{"compound": "monoclinic TaNbO₅(010)", "space_group": "P2₁/m", "system": "d_slab = 5.7 Å", "method": "HSE06@PBE", "E_vac − E_CBM [eV]": 2.97}